crystal & space group & theory & volume [Å³ per atom] \\
\hline
SnBaNa2 & P63mc, no. 186 & HSE & 35.7 \\
UCaN2 & I41/amd, no. 141 & GGA-PBE & 14.9 \\